formula & system & functional & remark & incorporation energy (negative if favorable) [eV] \\
\hline
adsorbate-free As-terminated Si(001) surface with 2×1 periodicity & reaction Si (adatom) + As (top layer) → Si (top layer) + As (adatom) (incorporation of an adatom), 2.36 nm² cell & rev-vdW-DF2//r²SCAN+rVV10 & not checked against measurements & 0.10 \\